DFT results

1. NbPtS₄ in P2/m: rev-vdW-DF2 (remark: doubtful: it includes the strain energy of another functional's geometry) formation energy -0.76 eV atom⁻¹
2. Mo₃CrN₄ in P-3m1: PBEsol formation energy -0.60 eV atom⁻¹
3. Al₈P₃As₅ in Cm, ordering with Cm symmetry, 50% of pairs unlike: PBE formation energy -0.53 eV atom⁻¹
4. Na₂CaSe₂ in Ibam: LDA formation energy -1.29 eV atom⁻¹
5. PdNi₃Si₄ in Pm: LDA (remark: doubtful: it includes the strain energy of another functional's geometry) formation energy -0.58 eV atom⁻¹
6. In₂CO in P3m1: PBE formation energy -0.03 eV atom⁻¹
7. TiSi₅N₈ in R-3m: LDA (remark: doubtful: it includes the strain energy of another functional's geometry) formation energy -1.38 eV atom⁻¹
8. Mg5S2Se2Te in I-4m2: PBE+D3(BJ) formation energy -1.17 eV atom⁻¹